DFT results

Calculations on interstitial Co (Coᵢ) in baddeleyite-type HfO₂ (charge 0, spin 1/2, about C1 symmetry, nucleus: Co with 4 O at 1.92 to 2.16 Å and 5 Hf at 2.60 to 2.75 Å, part of the defect and with the most spin) with hybrid DFT (HSE06) (remark: transition-metal guests' couplings missed their lab check; the orbital term is left out, and may be large) yield an isotropic ⁵⁹Co hyperfine coupling a of -470 MHz and an axial ⁵⁹Co hyperfine coupling b (A∥ = a + 2b) of 70.1 MHz.

With hybrid DFT (HSE06), we obtain for Si-site Co (CoSi) in 4H-SiC (4H polytype, charge 0, spin 1/2, on the hexagonal site of Si, about Cs symmetry, nucleus: Co with 4 C at 1.92 to 1.96 Å, part of the defect and with the most spin) (remark: transition-metal guests' couplings missed their lab check; may be spin-contaminated; the orbital term is left out, and may be large) an isotropic ⁵⁹Co hyperfine coupling a of -68.4 MHz and an axial ⁵⁹Co hyperfine coupling b (A∥ = a + 2b) of 119 MHz.

Calculations on Co on Ga's site in InGaZnO4 (P2/m) (Ga and Zn ordered in rows, charge +1, spin 3/2, about Cs symmetry, nucleus: Co with 5 O at 1.84 to 1.96 Å, part of the defect and with the most spin) with hybrid DFT (HSE06) (remark: transition-metal guests' couplings missed their lab check; the ground state is unsure; the orbital term is left out, and may be large) yield an isotropic ⁵⁹Co hyperfine coupling a of -140 MHz and an axial ⁵⁹Co hyperfine coupling b (A∥ = a + 2b) of 77.3 MHz.

Calculations on Co on Si's site in diamond cubic Si (Fd-3m) (charge -2, spin 3/2, about Td symmetry, nucleus: Co with 4 Si at 2.31 Å, part of the defect and with the most spin) with DD-PBE0 on HSE06 geometries (remark: transition-metal guests' couplings missed their lab check; sensitive to the k-mesh; the orbital term is left out, and may be large) yield an isotropic ⁵⁹Co hyperfine coupling a of -47.9 MHz and an axial ⁵⁹Co hyperfine coupling b (A∥ = a + 2b) of 0.00 MHz.

With hybrid DFT (HSE06), we obtain for Ga-site Co (CoGa) in GaN (charge -1, spin 3/2, about C3v symmetry, nucleus: Co with 4 N at 2.02 to 2.03 Å, part of the defect and with the most spin) (remark: transition-metal guests' couplings missed their lab check; the orbital term is left out, and may be large) an isotropic ⁵⁹Co hyperfine coupling a of -118 MHz and an axial ⁵⁹Co hyperfine coupling b (A∥ = a + 2b) of -2.22 MHz.

With PBEsol on HSE06 geometries, we obtain for In-site Co (CoIn) in bixbyite In₂O₃ (charge +1, spin 1/2, on the In site with 6 O at a mean 2.18 Å, about S6 symmetry, nucleus: Co with 6 O at 1.94 Å, part of the defect and with the most spin) (remark: transition-metal guests' couplings missed their lab check; the orbital term is left out, and may be large) an isotropic ⁵⁹Co hyperfine coupling a of -94.2 MHz and an axial ⁵⁹Co hyperfine coupling b (A∥ = a + 2b) of 134 MHz.

Calculations on Co on Ga's site in β-Ga2O3 (C2/m) (charge -1, spin 3/2, on the Ga site with 6 O at a mean 2.00 Å, about Cs symmetry, nucleus: Co with 6 O at 2.00 to 2.18 Å, part of the defect and with the most spin) with DD-PBE0 on HSE06 geometries (remark: transition-metal guests' couplings missed their lab check; the orbital term is left out, and may be large) yield an isotropic ⁵⁹Co hyperfine coupling a of -172 MHz and an axial ⁵⁹Co hyperfine coupling b (A∥ = a + 2b) of -25.1 MHz.